Computed values

Within DFT-r2SCAN, W4Co2InSn (Cmcm) is found to have a volume of 17 Å³ per atom.
Co5AlB4 (Pmmm) was studied in DFT-r2SCAN, where its volume equals 9 Å³ per atom.
Within DFT-r2SCAN, Li2Sr3CaY2Mg10N12 (C2/m) is found to have a volume of 13 Å³ per atom.
SmInS2 (R-3m) was studied in DFT-HSE06, where its volume equals 27 Å³ per atom.
Na2PdPtIn (P2/m) was studied in r2SCAN+rVV10, where its volume equals 21 Å³ per atom.
Within DFT-r2SCAN, LuSc3Al8 (R3m) is found to have a volume of 18 Å³ per atom.
Within DFT-r2SCAN, ZnBe3O4 (I-42m) is found to have a volume of 8 Å³ per atom.
Ta3Ge2C2 (P63/mmc) was studied in DFT-r2SCAN, where its volume equals 14 Å³ per atom.